* amorphous SiO2 with 4.1 OH per nm², band of the C-C stretch of CH3 bonded to C (mixed with the N-C stretch of CH2 bonded to C and N; the lower in wavenumber of 2 such; one mode per cell) at the reacting site before the step O-H* + (O)2Hf(NEtMe)2* → (O)3Hf(NEtMe)* + HNEtMe (earlier: Hf(NEtMe)4 binds at O-H and loses NEtMe as HNEtMe, then the grafted group loses NEtMe as HNEtMe to another O-H), 1.5 nm² cell: DFT-PBEsol (remark: not checked against measurements; one small patch, and a learned potential made the glass) infrared intensity (per cell, field normal to the surface) 0.0 km/mol
* α-Al2O3(0001) (hydroxylated, bridging OH: 15.3 nm⁻²), band of the rock of CH3 bonded to Si (mixed with the antisymmetric Si-C stretch of CH3 bonded to Si; the 3rd highest in wavenumber of 3 such; 2 modes per cell) at the reacting site before the step O-SiMe3* + TiCl4 → O-TiCl3* + SiMe3Cl (earlier: SiMe3(NMe2) binds at O-H and loses NMe2 as HNMe2), supercell cross-section 1.4 nm²: rev-vdW-DF2 (remark: not checked against measurements) infrared intensity (per cell, field normal to the surface) 17 km/mol
* clean Si(001)-2×1, band of the antisymmetric Ge-H stretch of GeH3 bonded to Ge (2 modes per cell) at the reacting site after the step GeH4(g) → GeH3* + H* (at neighbouring atoms of two dimers in one row (bare Si and bare Ge)), 2.4 nm² cell: DFT-PBEsol (remark: not checked against measurements; the product may have lower forms) infrared intensity (per cell, field normal to the surface) 4.9 km/mol
* bare monoclinic HfO2(-111), band of the skeletal bend at N bonded to two C and Hf (mixed with the Hf-N stretch of N bonded to two C and Hf; rock of CH3 bonded to N; the higher in wavenumber of 2 such; one mode per cell) at the reacting site after the step SiMe2(NMe2)2 → SiMe2(NMe2)* + NMe2*, 1.3 nm² cell: r2SCAN+rVV10 (remark: not checked against measurements; the product may have lower forms) infrared intensity (per cell, field normal to the surface) 13 km/mol
* a-Si3N4 with NH2 and NH surface densities of 4.3 and 4.3 nm⁻², band of the symmetric N-H stretch of weakly hydrogen-bonded NH2 bonded to Si (one mode per cell) at the reacting site before the step N-H* + HfCl4 → N-HfCl3* + HCl, supercell cross-section 1.2 nm²: DFT-PBEsol (remark: not checked against measurements; one small patch, and a learned potential made the glass; rough, from few k-points) infrared intensity (per cell, summed over both in-plane directions) 91 km/mol
* amorphous InGaZnO4 with a surface OH density of 6.9 nm⁻², band of the Si-H stretch of SiH2 bonded to two O (the lower in wavenumber of 2 such; one mode per cell) at the reacting site after the step O-H* + O-SiH2(NHtBu)* → (O)2SiH2* + tBuNH2 (earlier: SiH2(NHtBu)2 binds at O-H and loses NHtBu as tBuNH2), supercell cross-section 1.2 nm²: r2SCAN+rVV10 (remark: not checked against measurements; one small patch, and a learned potential made the glass; the product may have lower forms) infrared intensity (per cell, field normal to the surface) 14 km/mol
* (2×2)-O/Ru(0001), 0.25 ML in hcp hollow sites, band of the rock of CH3 bonded to C (mixed with the twist of CH2 bonded to C and Zn; the highest in wavenumber of 4 such; one mode per cell) at the reacting site after the step ZnEt2 → ZnEt* + Et*, supercell cross-section 1.0 nm²: rev-vdW-DF2 (remark: not checked against measurements; the product may have lower forms) infrared intensity (per cell, field normal to the surface) 0.0 km/mol